Calculated properties

monoclinic LaN3Ni (C2/m) was studied in r2SCAN, where its electric field gradient Vzz at La equals -11.9 ×10²¹ V/m², its asymmetry parameter η of the La EFG tensor equals 0.27, its La quadrupolar coupling constant CQ (absolute value) equals 59.4 MHz, its frequency of the uppermost La NQR line equals 12.6 MHz, its electric field gradient Vzz at Ni equals -10.7 ×10²¹ V/m² and its asymmetry parameter η of the Ni EFG tensor equals 0.63.
Within r²SCAN+rVV10, trigonal BaBiCsI6 (P312) is found to have an electric field gradient Vzz at Cs of 0.42 ×10²¹ V/m², an asymmetry parameter η of the Cs EFG tensor of 0.00, a Cs quadrupolar coupling constant CQ (absolute value) of 0.035 MHz, a frequency of the uppermost Cs NQR line of 0.007 MHz, an electric field gradient Vzz at Ba of 2.87 ×10²¹ V/m² and an asymmetry parameter η of the Ba EFG tensor of 0.00.
Within r²SCAN+rVV10, triclinic C4H10TeS2Br4 (P1) is found to have an electric field gradient Vzz at Te of -3.80 ×10²¹ V/m² and an asymmetry parameter η of the Te EFG tensor of 1.
monoclinic Cl9Cs2Ta3 (C2/m) was studied in r²SCAN+rVV10, where its electric field gradient Vzz at Cs equals -7.99 ×10²¹ V/m², its asymmetry parameter η of the Cs EFG tensor equals 0.22, its Cs quadrupolar coupling constant CQ (absolute value) equals 0.663 MHz and its frequency of the uppermost Cs NQR line equals 0.141 MHz.
orthorhombic Mg5Pd2Sn4 (Pbam) was studied in r2SCAN, where its electric field gradient Vzz at Pd equals -3.37 ×10²¹ V/m², its asymmetry parameter η of the Pd EFG tensor equals 0.21, its Pd quadrupolar coupling constant CQ (absolute value) equals 53.8 MHz and its frequency of the uppermost Pd NQR line equals 16.0 MHz.
hexagonal CGe3Sc5 (P63/mcm) was studied in r2SCAN, where its electric field gradient Vzz at Ge equals 10.8 ×10²¹ V/m², its asymmetry parameter η of the Ge EFG tensor equals 0.50, its Ge quadrupolar coupling constant CQ (absolute value) equals 51.1 MHz, its frequency of the uppermost Ge NQR line equals 8.35 MHz, its electric field gradient Vzz at C equals -0.75 ×10²¹ V/m² and its asymmetry parameter η of the C EFG tensor equals 0.00.
Within r2SCAN, KIrF5 (C2/c) is found to have an electric field gradient Vzz at K of -0.22 ×10²¹ V/m², an asymmetry parameter η of the K EFG tensor of 0.89, a K quadrupolar coupling constant CQ (absolute value) of 0.323 MHz and a frequency of the uppermost K NQR line of 0.182 MHz.
Within r2SCAN, tetragonal BaNi2P4 is found to have an electric field gradient Vzz at Ba of -6.51 ×10²¹ V/m², an asymmetry parameter η of the Ba EFG tensor of 0.00, a Ba quadrupolar coupling constant CQ (absolute value) of 37.1 MHz, a frequency of the uppermost Ba NQR line of 18.6 MHz, an electric field gradient Vzz at Ni of -0.09 ×10²¹ V/m² and an asymmetry parameter η of the Ni EFG tensor of 0.00.
Within r2SCAN, Na3Ga(HPO4)(PO4)(OH) (C2/m) is found to have an electric field gradient Vzz at Ga of 4.37 ×10²¹ V/m², an asymmetry parameter η of the Ga EFG tensor of 0.74, a Ga quadrupolar coupling constant CQ (absolute value) of 18.1 MHz and a frequency of the uppermost Ga NQR line of 9.84 MHz.
rhombohedral P3SSc8Te3 (R-3m) was studied in r2SCAN, where its electric field gradient Vzz at P equals -0.51 ×10²¹ V/m², its asymmetry parameter η of the P EFG tensor equals 0.51, its electric field gradient Vzz at Te equals -4.74 ×10²¹ V/m², its asymmetry parameter η of the Te EFG tensor equals 0.91, its electric field gradient Vzz at S equals -0.66 ×10²¹ V/m² and its asymmetry parameter η of the S EFG tensor equals 0.00.
orthorhombic BaGe2Pd (Pmmn) was studied in r2SCAN, where its electric field gradient Vzz at Ba equals -4.31 ×10²¹ V/m², its asymmetry parameter η of the Ba EFG tensor equals 0.69, its Ba quadrupolar coupling constant CQ (absolute value) equals 24.6 MHz, its frequency of the uppermost Ba NQR line equals 13.3 MHz, its electric field gradient Vzz at Pd equals 3.69 ×10²¹ V/m² and its asymmetry parameter η of the Pd EFG tensor equals 0.36.
Gd5Bi3 (P63/mcm) was studied in r²SCAN+rVV10, where its electric field gradient Vzz at Bi equals 16.7 ×10²¹ V/m², its asymmetry parameter η of the Bi EFG tensor equals 0.14, its Bi quadrupolar coupling constant CQ (absolute value) equals 170 MHz and its frequency of the uppermost Bi NQR line equals 28.3 MHz.
La2YGaN (P4/mmm) was studied in r2SCAN, where its electric field gradient Vzz at Ga equals -2.56 ×10²¹ V/m², its asymmetry parameter η of the Ga EFG tensor equals 0.00, its Ga quadrupolar coupling constant CQ (absolute value) equals 10.6 MHz, its frequency of the uppermost Ga NQR line equals 5.30 MHz, its electric field gradient Vzz at N equals 0.92 ×10²¹ V/m² and its asymmetry parameter η of the N EFG tensor equals 0.00.
hexagonal As3Ga3Sc10 (P-62m) was studied in r2SCAN, where its electric field gradient Vzz at Ga equals 6.59 ×10²¹ V/m², its asymmetry parameter η of the Ga EFG tensor equals 0.17, its Ga quadrupolar coupling constant CQ (absolute value) equals 27.2 MHz, its frequency of the uppermost Ga NQR line equals 13.7 MHz, its electric field gradient Vzz at As equals 6.62 ×10²¹ V/m² and its asymmetry parameter η of the As EFG tensor equals 0.27.
monoclinic Br5ILa2 (Pm) was studied in r²SCAN+rVV10, where its electric field gradient Vzz at I equals -9.36 ×10²¹ V/m², its asymmetry parameter η of the I EFG tensor equals 0.95, its I quadrupolar coupling constant CQ (absolute value) equals 156 MHz and its frequency of the uppermost I NQR line equals 41.5 MHz.
tetragonal Co2P2Sc (I4/mmm) was studied in r2SCAN, where its electric field gradient Vzz at Sc equals -1.21 ×10²¹ V/m², its asymmetry parameter η of the Sc EFG tensor equals 0.00, its Sc quadrupolar coupling constant CQ (absolute value) equals 6.46 MHz, its frequency of the uppermost Sc NQR line equals 1.38 MHz, its electric field gradient Vzz at Co equals -1.44 ×10²¹ V/m² and its asymmetry parameter η of the Co EFG tensor equals 0.40.
cubic BaK4O12U3 (Im-3m) was studied in r2SCAN, where its electric field gradient Vzz at K equals 1.56 ×10²¹ V/m², its asymmetry parameter η of the K EFG tensor equals 0.00, its K quadrupolar coupling constant CQ (absolute value) equals 2.28 MHz, its frequency of the uppermost K NQR line equals 1.14 MHz, its electric field gradient Vzz at Ba equals 0.00 ×10²¹ V/m² and its electric field gradient Vzz at U equals 43.9 ×10²¹ V/m².
monoclinic Cd2Cs3KSn2 (Pm) was studied in r2SCAN, where its electric field gradient Vzz at K equals -0.67 ×10²¹ V/m², its asymmetry parameter η of the K EFG tensor equals 0.86, its K quadrupolar coupling constant CQ (absolute value) equals 0.972 MHz, its frequency of the uppermost K NQR line equals 0.543 MHz, its electric field gradient Vzz at Cd equals -24.9 ×10²¹ V/m² and its asymmetry parameter η of the Cd EFG tensor equals 0.25.
Within r2SCAN, cubic K2LiAlF6 (Fm-3m) is found to have an electric field gradient Vzz at K of 0.00 ×10²¹ V/m², an electric field gradient Vzz at Li of 0.00 ×10²¹ V/m², an electric field gradient Vzz at Al of 0.00 ×10²¹ V/m², an electric field gradient Vzz at F of 6.95 ×10²¹ V/m² and an asymmetry parameter η of the F EFG tensor of 0.00.
Within r2SCAN, HfCu4ZnAl2 (R-3m) is found to have an electric field gradient Vzz at Hf of -12.3 ×10²¹ V/m², an asymmetry parameter η of the Hf EFG tensor of 0.00, a Hf quadrupolar coupling constant CQ (absolute value) of 1000 MHz, a frequency of the uppermost Hf NQR line of 214 MHz, an electric field gradient Vzz at Zn of 0.65 ×10²¹ V/m² and an asymmetry parameter η of the Zn EFG tensor of 0.00.
Within r2SCAN, hexagonal Ca2In3Rh (P63/mmc) is found to have an electric field gradient Vzz at In of -12.9 ×10²¹ V/m², an asymmetry parameter η of the In EFG tensor of 0.08, an In quadrupolar coupling constant CQ (absolute value) of 241 MHz and a frequency of the uppermost In NQR line of 40.2 MHz.
tetragonal Bi4La2Rh (P-4m2) was studied in r²SCAN+rVV10, where its electric field gradient Vzz at La equals 3.18 ×10²¹ V/m², its asymmetry parameter η of the La EFG tensor equals 0.63, its La quadrupolar coupling constant CQ (absolute value) equals 15.8 MHz, its frequency of the uppermost La NQR line equals 3.25 MHz, its electric field gradient Vzz at Rh equals 4.20 ×10²¹ V/m² and its asymmetry parameter η of the Rh EFG tensor equals 0.00.
monoclinic As2O8RbTa (C2/m) was studied in r2SCAN, where its electric field gradient Vzz at Rb equals -3.55 ×10²¹ V/m², its asymmetry parameter η of the Rb EFG tensor equals 0.59, its Rb quadrupolar coupling constant CQ (absolute value) equals 11.5 MHz, its frequency of the uppermost Rb NQR line equals 6.07 MHz, its electric field gradient Vzz at Ta equals -7.41 ×10²¹ V/m² and its asymmetry parameter η of the Ta EFG tensor equals 0.99.
Within r2SCAN, tetragonal AgPt2Y2 (P4/mbm) is found to have an electric field gradient Vzz at Y of 5.94 ×10²¹ V/m², an asymmetry parameter η of the Y EFG tensor of 0.31, an electric field gradient Vzz at Ag of 11.0 ×10²¹ V/m² and an asymmetry parameter η of the Ag EFG tensor of 0.00.